ordered Mg0.75Zn0.25V2O4 (space group C2), at a temperature of 600 K
functional: r2SCAN+U
median free path (heat carriers): 80 nm
median speed (heat carriers): 4.1 km/s
median lifetime (heat carriers): 14 ps

Mg2O4Pd (space group Cmmm), at a temperature of 600 K
functional: r²SCAN
median free path (heat carriers): 14 nm
median speed (heat carriers): 3.9 km/s
median lifetime (heat carriers): 3.1 ps

T′-CuNd2O4, at a temperature of 600 K
functional: r²SCAN
median free path (heat carriers): 4.1 nm
median speed (heat carriers): 3.1 km/s
median lifetime (heat carriers): 2.1 ps

Ba3LaS4 (space group P2/c), at 300 K
functional: r2SCAN+rVV10
median free path (heat carriers): 87 nm
median speed (heat carriers): 2.1 km/s
median lifetime (heat carriers): 39 ps